DFT results

ZnTe (F-43m), extrinsic (extra-plane) stacking fault on (111), repeat distance 57 Å; HSE06 on r2SCAN geometries (remark: a shift away from the gap comes only from the repetition); theoretical narrowing of the energy gap E_g -0.001 eV; valence band maximum relative to that of the perfect crystal 0.006 eV; E_CBM − E_CBM(perfect crystal) 0.007 eV
AlAs (F-43m), intrinsic stacking fault on (111), repeated every 46 Å; TASK on r2SCAN geometries (remark: not checked against measurements; a shift away from the gap comes only from the repetition); theoretical narrowing of the energy gap E_g -0.015 eV; valence band maximum relative to that of the perfect crystal 0.023 eV; E_CBM − E_CBM(perfect crystal) 0.038 eV
GaN (P63mc), (10-10) IDB*, ε_∥ = +2% (biaxial, in-plane, tension positive), repeat distance 30 Å; TASK on r2SCAN geometries (remark: not checked against measurements; a shift away from the gap comes only from the repetition); theoretical narrowing of the energy gap E_g -0.026 eV; valence band maximum relative to that of the perfect crystal -0.004 eV; E_CBM − E_CBM(perfect crystal) 0.022 eV
BAs (F-43m), antiphase boundary on (110), after sliding sideways from the ideal structure, repeated every 30 Å; TASK on r2SCAN geometries (remark: not checked against measurements); theoretical narrowing of the energy gap E_g 0.357 eV; valence band maximum relative to that of the perfect crystal 0.025 eV; E_CBM − E_CBM(perfect crystal) -0.332 eV
GaP (F-43m), coherent (111) twin boundary, rotation-type twin, compressed by 3% perpendicular to the fault plane, constant-stress enthalpy including the work term, boundary-to-boundary separation 34 Å; r²SCAN (remark: not checked against measurements; a shift away from the gap comes only from the repetition); theoretical narrowing of the energy gap E_g 0.013 eV; valence band maximum relative to that of the perfect crystal -0.008 eV; E_CBM − E_CBM(perfect crystal) -0.021 eV
CdSe (P63mc), (0001) I3 (T2) stacking fault, repeat distance 57 Å; r²SCAN (remark: not checked against measurements); theoretical narrowing of the energy gap E_g 0.014 eV; valence band maximum relative to that of the perfect crystal 0.003 eV; E_CBM − E_CBM(perfect crystal) -0.011 eV
BeO (P63mc), I_2 stacking fault on (0001), ε_∥ = +2% (biaxial, in-plane, tension positive), repeat distance 48 Å; TASK on r2SCAN geometries (remark: not checked against measurements); theoretical narrowing of the energy gap E_g 0.112 eV; valence band maximum relative to that of the perfect crystal 0.038 eV; E_CBM − E_CBM(perfect crystal) -0.073 eV
ZnO (P63mc), prismatic stacking fault on (11-20), with a shift of 1/2[1-101], repeated every 31 Å; HSE06 on r2SCAN geometries (remark: not checked against measurements; a shift away from the gap comes only from the repetition); theoretical narrowing of the energy gap E_g 0.007 eV; valence band maximum relative to that of the perfect crystal 0.021 eV; E_CBM − E_CBM(perfect crystal) 0.014 eV
AlN (P63mc), extrinsic (extra-plane) stacking fault on (0001), repeat distance 52 Å; HSE06 on r2SCAN geometries; theoretical narrowing of the energy gap E_g 0.867 eV; valence band maximum relative to that of the perfect crystal 0.114 eV; E_CBM − E_CBM(perfect crystal) -0.753 eV; theoretical E_g without the fault 5.596 eV
Si (P63/mmc), embedded four-layer slab with cubic stacking on (0001), two interfaces together, periodic repeat of 57 Å; HSE06 on r2SCAN geometries (remark: not checked against measurements; a shift away from the gap comes only from the repetition); theoretical narrowing of the energy gap E_g -0.025 eV; valence band maximum relative to that of the perfect crystal -0.022 eV; E_CBM − E_CBM(perfect crystal) 0.003 eV
PbS (Fm-3m), coherent twin boundary through the anions on (111), repeated every 31 Å; r²SCAN (remark: not checked against measurements); theoretical narrowing of the energy gap E_g 0.056 eV; valence band maximum relative to that of the perfect crystal 0.030 eV; E_CBM − E_CBM(perfect crystal) -0.027 eV
BN (F-43m), three-layer (111) twin lamella, two interfaces together, periodic repeat of 50 Å; TASK on r2SCAN geometries (remark: not checked against measurements; a shift away from the gap comes only from the repetition); theoretical narrowing of the energy gap E_g -0.013 eV; valence band maximum relative to that of the perfect crystal 0.030 eV; E_CBM − E_CBM(perfect crystal) 0.044 eV
SiC (F-43m), coherent (111) twin boundary, rotational twin, in-plane biaxial tension, ε = +2%, periodic array with 35 Å spacing; HSE06 on r2SCAN geometries (remark: not checked against measurements; a shift away from the gap comes only from the repetition; not converged with the faults' spacing); theoretical narrowing of the energy gap E_g -0.061 eV; valence band maximum relative to that of the perfect crystal 0.003 eV; E_CBM − E_CBM(perfect crystal) 0.063 eV
ZnSe (F-43m), anti-phase boundary on the (110) plane, with in-plane displacement from the ideal configuration, normal strain ε_⊥ = −3%, including work against constant σ_⊥, fault repeat distance 30 Å; r²SCAN (remark: not checked against measurements); theoretical narrowing of the energy gap E_g 0.973 eV; valence band maximum relative to that of the perfect crystal 0.623 eV; E_CBM − E_CBM(perfect crystal) -0.350 eV
InN (P63mc), I_2 stacking fault on (0001), normal strain of −3% across the plane (negative = compressive), σ_⊥ held at the resulting value and its work included, one per 50 Å in a periodic cell; r²SCAN (remark: not checked against measurements); theoretical narrowing of the energy gap E_g 0.066 eV; valence band maximum relative to that of the perfect crystal 0.035 eV; E_CBM − E_CBM(perfect crystal) -0.031 eV
CdTe (F-43m), anti-phase boundary on the (110) plane, after lateral rigid-body translation from the ideal structure, 2% in-plane biaxial tensile strain, fault spacing 30 Å; TASK on r2SCAN geometries (remark: not checked against measurements); theoretical narrowing of the energy gap E_g 0.782 eV; valence band maximum relative to that of the perfect crystal 0.572 eV; E_CBM − E_CBM(perfect crystal) -0.210 eV
GaSb (F-43m), ISF lying in the (111) plane, 3% out-of-plane tensile strain, with work against the resulting constant stress counted in the energy, periodic array with 51 Å spacing; r²SCAN (remark: not checked against measurements; a shift away from the gap comes only from the repetition); theoretical narrowing of the energy gap E_g 0.007 eV; valence band maximum relative to that of the perfect crystal 0.018 eV; E_CBM − E_CBM(perfect crystal) 0.011 eV
BeTe (F-43m), inclusion of four hexagonally stacked layers on (111), both faces together, repeated every 52 Å; HSE06 on r2SCAN geometries (remark: not checked against measurements; a shift away from the gap comes only from the repetition); theoretical narrowing of the energy gap E_g 0.005 eV; valence band maximum relative to that of the perfect crystal 0.046 eV; E_CBM − E_CBM(perfect crystal) 0.042 eV
AlSb (F-43m), three-layer (111) twin lamella, two interfaces together, periodic repeat of 54 Å; r²SCAN (remark: not checked against measurements); theoretical narrowing of the energy gap E_g 0.021 eV; valence band maximum relative to that of the perfect crystal 0.020 eV; E_CBM − E_CBM(perfect crystal) -0.001 eV
ZnS (P63mc), prismatic stacking fault on (11-20), with a shift of 1/2[1-101], repeated every 31 Å; r²SCAN (remark: not checked against measurements; a shift away from the gap comes only from the repetition); theoretical narrowing of the energy gap E_g 0.052 eV; valence band maximum relative to that of the perfect crystal 0.056 eV; E_CBM − E_CBM(perfect crystal) 0.003 eV
InSb (F-43m), antiphase boundary on (110), after sliding sideways from the ideal structure, under 2% compressive biaxial strain in the plane, repeated every 30 Å; TASK on r2SCAN geometries (remark: not checked against measurements); theoretical narrowing of the energy gap E_g 0.148 eV; valence band maximum relative to that of the perfect crystal 0.095 eV; E_CBM − E_CBM(perfect crystal) -0.053 eV
InAs (F-43m), ISF lying in the (111) plane, repeat distance 49 Å; HSE06 on r2SCAN geometries (remark: the cell has little or no gap; a shift away from the gap comes only from the repetition); theoretical narrowing of the energy gap E_g -0.011 eV; valence band maximum relative to that of the perfect crystal 0.000 eV; E_CBM − E_CBM(perfect crystal) 0.011 eV
C (Fd-3m), extrinsic (extra-plane) stacking fault on (111), repeat distance 51 Å; TASK on r2SCAN geometries (remark: not checked against measurements; a shift away from the gap comes only from the repetition); theoretical narrowing of the energy gap E_g 0.001 eV; valence band maximum relative to that of the perfect crystal 0.038 eV; E_CBM − E_CBM(perfect crystal) 0.037 eV
GaAs (F-43m), ISF lying in the (111) plane, normal strain of −3% across the plane (negative = compressive), σ_⊥ held at the resulting value and its work included, one per 44 Å in a periodic cell; HSE06 on r2SCAN geometries (remark: not checked against measurements; a shift away from the gap comes only from the repetition); theoretical narrowing of the energy gap E_g 0.116 eV; valence band maximum relative to that of the perfect crystal -0.010 eV; E_CBM − E_CBM(perfect crystal) -0.126 eV